Calculated properties

Task: estimate the r2SCAN+rVV10 result for one Al adatom on Al(111) with substitutional Pb at x = 0.25 in the first atomic layer (remark: the adatom is metastable, as it's lower once it enters or rearranges the surface; the added element's arrangement is assumed).
Answer: energy change upon incorporation by exchange with a surface atom -0.519 eV

Task: estimate the DFT-PBEsol result for a Si monomer on W(211).
Answer: energy change upon incorporation by exchange with a surface atom 1.030 eV

Q: What does r2SCAN+rVV10 give for a single Co adatom on one layer of pseudomorphic Ru on Mo(110) (remark: the adatom is partly embedded, or the surface buckles under it; probably depends on the cell's size; the added element's arrangement is assumed)?
A: The energy change upon incorporation by exchange with a surface atom is 0.536 eV.